Simulation summary

| formula | space group | system | method | remark | result |
|---|---|---|---|---|---|
| MgO | Fm-3m | Au on Mg's site, net spin 1 μB at charge 0 and 0 μB at charge -1 | HISS | - | mass-weighted structural difference ΔQ = (Σ m_i ΔR_i²)^½ between charge states 0 and -1 1.74 amu^½ Å; maximum atomic displacement between charge states 0 and -1 0.15 Å |
| V_O–S pair near the orthorhombic Hf0.5Zr0.5O2(100)/amorphous SiO2 heterointerface | - | in o-Hf0.5Zr0.5O2, 0.3 Å away from interface 1 | HSE06 | one site in one model; this method missed its lab check | isotropic Zr-91 hyperfine coupling constant of the atom with the largest spin density, charge state -1 120.0 MHz |
| gas-phase dissociative electron attachment e⁻ + NbO(OH)(OiPr)2 → NbO(OH)(OiPr)⁻ + OiPr | - | - | ωB97M-V//ωB97X-D3(BJ) | not checked against measurements | thermochemical threshold at 0 K 3.75 eV |
| one Cl atom replacing one O atom in amorphous In-Zn oxide (In:Zn atomic ratio 1:1) | - | mean across sites | HSE06 | a learned potential made the glass; not checked against measurements; a lower hop is often missed; one hop doesn't show how mobile it is | lowest barrier to a single site-to-site hop of Cl, q = +1 2.09 eV |
| c-silicon | - | silicon self-interstitial, spin magnetic moments of 0 and 1 μB in charge states +2 and +1, respectively | DD-r²SCAN | one charge is never the lowest (negative U); such values missed their lab check | energy released on relaxing charge state +2 from the equilibrium geometry of charge state +1 to its own 0.39 eV; S (q = +2, from the q = +1 geometry) 20; ħω_eff, charge state q = +2, along the +2/+1 configuration coordinate 20 meV; ħω_eff, charge state q = +1, along the +2/+1 configuration coordinate 19 meV |
| Si–O bond cleavage in Si(OSiH3)2(OH)-OH (SiO2 cluster model) by HF with H3PO4 in aqueous solution | - | 3 additional explicit water molecules, 1 M preassociated etchant, associative pathway | ωB97M-V/C-PCM//B3LYP-D4 | this method missed its lab check; the change with temperature is unreliable | log10 of the pseudo-first-order Eyring rate constant per bond in s⁻¹ at 80 °C and 1 mol/L preassociated etchant 1.0; log10 of the pseudo-first-order Eyring rate constant per bond in s⁻¹ at 160 °C and 1 mol/L preassociated etchant 1.0 |
| clean rutile TiO2(110) surface | - | etch step *OH + *OH → *O + H2O(g) (H2O forming from OH and a neighbouring OH; once the site has reacted with 2 HCl), surface area of 1.15 nm² per cell | HSE06-D3(BJ)//r²SCAN+rVV10 | not checked against measurements; other bonds change too; sensitive to the slab's thickness; the initial surface may have a lower form | energy change of the step to separated products, at the best site found 1.52 eV |
| zinc-blende GaAs | F-43m | Mn on Ga's site, charge 0, spin 2, about C3v symmetry, nucleus: Ga with 4 As at 2.43 to 2.46 Å, 4.04 Å from the atom with the most spin, mean of 6 alike | HSE06 | - | net spin within the atom's Voronoi cell 0.011 electrons; N_s↑ − N_s↓ in the atom's PAW sphere 0.005 electrons; integrated p spin density inside the atomic PAW sphere 0.005 electrons |
| a-In-Ga-O (cation ratio In:Ga = 1:1) | - | In atom (bonded to 6 O; 3.57 Å from the defect) at an O vacancy (charge 0; the missing O was bonded to 3 In and 1 Ga; nearest metals Ga at 1.5 Å, In at 2.0 Å, In at 2.4 Å, In at 2.5 Å and Ga at 3.5 Å) | HSE06 on r²SCAN geometries | such values missed their lab check, which had only other elements; a learned potential made the glass | C_Q(¹¹⁵In) 196 MHz |
| amorphous multicomponent oxide with In, Ga and Zn cations in a mole ratio of 2:1:3 | - | Zn atom (bonded to 4 O at 1.92 to 2.09 Å), non-defective cell, melt-quench realization 7 | HSE06 on r²SCAN geometries | such values missed their lab check; a learned potential made the glass | ⁶⁷Zn quadrupole coupling C_Q (eQV_zz/h) 38.3 MHz |
| bare (111)-oriented rhodium surface | - | W atom (in F4W; bonded to 4 F, and to Rh of the surface) of the adsorbed product of the step WF5* → WF4* + F* (earlier: WF6 dissociates at its bond to F), θ = 1.01 nm⁻² | r²SCAN on r²SCAN+rVV10 geometries | the product may have lower forms | Bader effective charge of tungsten in the ground state 2.59 e; Bader charge on core-ionised W, counting the hole's positive charge 2.21 e; adsorbate's uptake of Bader electrons in response to core ionisation (overstates the charge transfer) 1.21 |
| o-hafnium oxide | Pca2_1 | substitutional strontium impurity at the hafnium site complexed with hydrogen at an interstitial site, charge 0, spin 1/2, about C1 symmetry, nucleus: Sr with 7 O at 2.32 to 2.49 Å and 1 H at 2.41 Å, part of the defect, 2.32 Å from the atom with the most spin | HSE06 | this charge is never the stable one; the electron may be partly the host's own; the isotropic part lacks core polarization | a_iso(⁸⁷Sr) -20.5 MHz; axial part (A∥ − A_iso)/2 of the ⁸⁷Sr hyperfine interaction -7.15 MHz |
| Ba/Ta co-substituted Pca2₁ HfO2 (Ba on 3.12% of cation sites, Ta on 6.25% of cation sites) | - | fully relaxed, one Hf29Ta2BaO64 SQS, uniform shift-across (SA) switching path through Pbcm, O passing through the cation planes | HSE06 on r²SCAN+rVV10 geometries | - | computed energy gap (at the transition state) 5.1 eV |
| NbN | P-6m2 | Na migration by the vacancy mechanism, on Nb's site, paired with a vacancy of Nb | RPBE on r²SCAN geometries | not checked against measurements; a structure wasn't relaxed in its final electronic state | E_b(solute–vacancy), with E_b > 0 for attraction 0.66 eV |
| Al2O3 on (0001)-oriented SiC (4H polytype) | - | O atom (bonded to 1 C at 1.44 Å and 1 Al at 1.74 Å with an angle of 139°; 2.5 Å from the defect's centre; 0.5 Å into the amorphous Al2O3 from the interface at the C face (000-1) of 4H-SiC) at an O vacancy (charge -2; 1.8 Å into the amorphous Al2O3 from the interface at the C face (000-1) of 4H-SiC) in a stack | HSE06 ΔSCF | atoms' shifts narrowly missed their lab check; one small model of the interface | E_B(O 1s, with defect) − E_B(O 1s, same atom without defect) -0.81 eV |
| the reaction CH3CH2OH* → CH3CH2O* + H* on Ru(0001) precovered with 2.5 acac per nm² | - | 1.59 nm² cell, acac: acetylacetonate | harmonic transition-state theory on r²SCAN+rVV10//rev-vdW-DF2 | the same calculation in rev-vdW-DF2 missed its lab check on clean surfaces' barriers; the barrier may be too high, as the path starts above the reactants' lowest state; any barrier to entering the layer is left out | common logarithm of the reaction probability per surface collision from the gas phase at 300 °C, layer blocking not included -2.4 |
| the reaction Mo(NH3)(CO)4* → Mo(CO)4* + NH3* on Mo/N-terminated β-Mo2N(001) | - | - | harmonic transition-state theory on optB88-vdW//rev-vdW-DF2 | the same calculation in rev-vdW-DF2 missed its lab check on barriers; only an estimate, as no saddle converged | log10 of the forward rate coefficient in s⁻¹ at 200 °C 6.9; log10 of the forward rate coefficient in s⁻¹ at 300 °C 8.0; log10 of the forward rate coefficient in s⁻¹ at 400 °C 8.7 |
| interstitial Pt in amorphous Ru72B28 | - | initially placed in the largest voids and relaxed, averaged over sites | RPBE on r²SCAN geometries | not checked against measurements; a learned potential made the glass | E_sol vs. bulk Pt 0.79 eV |
| wurtzite gallium nitride | - | substitutional boron impurity at the gallium site complexed with a substitutional fluorine impurity at the nitrogen site, charge +1, spin 1/2, about C1 symmetry, nucleus: N with 4 Ga at 1.94 to 1.96 Å, 1.96 Å from the atom with the most spin | r²SCAN on HSE06 geometries | this charge is never the stable one | quadrupolar coupling constant C_Q for nitrogen-14 0.29 MHz; net spin within the atom's Voronoi cell 0.051 electrons |
| monoclinic P21/c Hf0.5Zr0.5O2 with 3.12% cation-site Zn doping and 1.56% of O sites vacant for charge compensation | - | ε_xx = ε_yy = +2% referred to the polar phase's (001) plane, this phase's own lowest-energy orientation, one SQS realization, Zr16Hf15ZnO63 | r2SCAN | not checked against measurements | ΔE relative to the polar Pca2_1 film -84.9 meV per formula unit |
| hafnon (hafnium silicate) | - | silicon-on-hafnium antisite defect complexed with a silicon-on-hafnium antisite defect, most stable configuration of each charge state | HSE06 | not checked against measurements | relaxation volume of the defect with charge +1, electron chemical potential at the VBM 10.5 Å³; relaxation volume in charge state +1 with the Fermi level at the conduction band minimum 14.4 Å³ |
| amorphous multicomponent oxide with In, Ga and Zn cations in a mole ratio of 5:1:6 | - | Ga atom (bonded to 4 O at 1.82 to 1.89 Å), non-defective cell, melt-quench realization 7 | HSE06 on r²SCAN geometries | such values missed their lab check; a learned potential made the glass; the sign means little, as η is near 1 | ⁷¹Ga NMR quadrupolar coupling parameter C_Q -14.6 MHz |
| Si dangling bond back-bonded to two O atoms and one Si atom near the SiO2/Si0.75Ge0.25(110) interface (Si0.75Ge0.25 strained to Si) | - | 1.4 Å into the amorphous SiO2 from interface 1, total charge 0, reaction: Si• + H2S → Si-SH + H | r²SCAN+rVV10 | one path at one site in one model; the bonds that change differ from those named; the released atom ends up bonded, not free; may include a change elsewhere in the stack; not checked against measurements | forward barrier height 0.20 eV; energy of the transition state relative to the final state 1.53 eV; reaction energy -1.33 eV |
| beta-silicon nitride | P6_3/m | substitutional aluminum impurity at the silicon site complexed with a silicon-on-nitrogen antisite defect, 3-coordinate N site, mean N–Si bond length 1.74 Å, spin-only moments 1 μB (charge -1) and 0 μB (charge -2) | DD-r²SCAN | one charge is never the lowest (negative U); the pair isn't bound at some charges; such values missed their lab check | energy released on relaxing charge state -1 from the equilibrium geometry of charge state -2 to its own 1.03 eV; S (q = -1, from the q = -2 geometry) 24; ħω_eff, charge state q = -1, along the -1/-2 configuration coordinate 37 meV; energy released on relaxing charge state -2 from the equilibrium geometry of charge state -1 to its own 1.02 eV; S (q = -2, from the q = -1 geometry) 23; ħω_eff, charge state q = -2, along the -1/-2 configuration coordinate 39 meV |